Q: What does DFT-r2SCAN give for Ti3Mo2As4 (No. 12)?
A: The net magnetic moment μ is 0.00 μB/atom.

Task: estimate the DFT-r2SCAN result for alpha-manganese arsenide (No. 194).
Answer: absolute spin polarisation at the Fermi level 8 % and lowest energy among non-FM spin configurations, referenced to FM 71 meV per magnetic atom

Q: What does r²SCAN+rVV10 give for RbZn4P3 (P4/mmm)?
A: The calculated density is 4.52 g/cm³, the formation energy with respect to competing phases is -13 meV per atom and the atomization energy per atom is 2.67 eV per atom.

Q: What does DFT-r2SCAN give for Li3Nb2B6 (No. 187)?
A: The B_0 is 71 GPa.

Q: What does r²SCAN+rVV10 give for Ca2ZnMn3N4 (No. 156)?
A: The maximum local magnetic moment is 3.65 μ_B, the μ_0M is 0.00 T, the absolute spin polarisation at the Fermi level is 17 % and the lowest energy among non-FM spin configurations, referenced to FM is -519.3 meV per magnetic atom.

Q: What does DFT-r2SCAN give for KGaF4 (P-6)?
A: The net magnetic moment μ is 0.00 μB/atom.

Q: What does r²SCAN+rVV10 give for KOsO3 (Fd-3m)?
A: The calculated density is 6.69 g/cm³ and the atomization energy per atom is 5.06 eV per atom.

Task: estimate the DFT-r2SCAN result for TaZn (Pm-3m).
Answer: E_form 0.18 eV per atom

Task: estimate the DFT-HSE06 result for sodium hexafluoroaluminate (Na3AlF6) (No. 225).
Answer: calculated bandgap energy 8.33 eV

Q: What does DFT-PBE give for Mn2Fe8Co7B2 (No. 65)?
A: The calculated density is 7.98 g/cm³, the formation energy with respect to competing phases is 27 meV per atom, the atomization energy per atom is 5.12 eV per atom and the D(E_F) is 0.66 per eV per atom.

Task: estimate the r²SCAN+rVV10 result for Tl2Bi2CuO5 (P4).
Answer: net magnetic moment μ 0.00 μB/atom

Q: What does r²SCAN+U give for Fe3V5O12 (No. 1)?
A: The calculated density is 5.03 g/cm³ and the formation energy with respect to competing phases is 13 meV per atom.

Task: estimate the r²SCAN+rVV10 result for ordered Sr0.5Ca0.5O (No. 59).
Answer: net magnetic moment μ 0.00 μB/atom

Q: What does DFT-r2SCAN give for KLaCrRuO6 (F-43m)?
A: The calculated bandgap energy is 0.63 eV.

Q: What does DFT-r2SCAN give for LaPtZn2 (No. 63)?
A: The net magnetic moment μ is 0.00 μB/atom.

Q: What does DFT-r2SCAN give for Sc2SnC (P63/mmc)?
A: The calculated density is 5.02 g/cm³, the formation energy with respect to competing phases is -38 meV per atom, the atomization energy per atom is 5.52 eV per atom and the D(E_F) is 0.41 per eV per atom.

Task: estimate the DFT-r2SCAN result for La2Co3Si3 (No. 129).
Answer: maximum local magnetic moment 0.65 μ_B, μ_0M 0.14 T, absolute spin polarisation at the Fermi level 17 % and lowest energy among non-FM spin configurations, referenced to FM 0.0 meV per magnetic atom

Task: estimate the r²SCAN+U result for Fe15Si8O32 (No. 12).
Answer: E_form -2.20 eV per atom

Task: estimate the DFT-r2SCAN result for L21 Fe2CoGa.
Answer: calculated density 8.27 g/cm³, formation energy with respect to competing phases 130 meV per atom, atomization energy per atom 4.28 eV per atom and D(E_F) 0.64 per eV per atom

Q: What does DFT-r2SCAN give for HfPtGe (No. 62)?
A: The E_form is -0.96 eV per atom.

Task: estimate the PBE against the same mixture result for SrAlO(BO3) (No. 19) (compare: mixture).
Answer: energy above the competing phase assemblage with the Perdew-Burke-Ernzerhof functional 17 meV per atom

Q: What does G0W0@r²SCAN (with r²SCAN's spin-orbit coupling added) give for lutetium oxychloride (LuOCl) (No. 166)?
A: The calculated spin-orbit-corrected G0W0 minimum direct gap is 7.05 eV and the calculated ΔE_g (direct minus fundamental, SOC-corrected G0W0) is 0.15 eV.

Q: What does DFT-r2SCAN give for Ga3PSe3 (No. 7)?
A: The net magnetic moment μ is 0.00 μB/atom.

Q: What does DFT-r2SCAN give for Ca4Y3Ir3 (Im-3m)?
A: The E_form is -0.47 eV per atom.

Q: What does r²SCAN+U give for Tl2VCl5 (No. 123)?
A: The average volume per atom is 29.2 A^3/atom.

Task: estimate the DFT-r2SCAN result for NiGa3 (Cmmm).
Answer: calculated bandgap energy 0.00 eV

Task: estimate the DFT-r2SCAN result for NaV2O4 (No. 63).
Answer: E_form -2.53 eV per atom

Task: estimate the r²SCAN+U result for NaNi3O5 (P21/m).
Answer: E_form -1.07 eV per atom

Task: estimate the DFT-r2SCAN result for Cd2TcO4 (No. 55).
Answer: E_form -1.44 eV per atom

Experiment gives KInSnS4 (hexagonal) a band gap of 2.3 eV.
Task: estimate the DFT-PBE result for KInSnS4 (P2/m).
Answer: calculated bandgap energy 1.44 eV

Q: What does r²SCAN+rVV10 give for RbAgLa2Se4 (No. 166)?
A: The average volume per atom is 29.5 A^3/atom.

Task: estimate the DFT-r2SCAN result for B2CS (Pna21).
Answer: net magnetic moment μ 0.00 μB/atom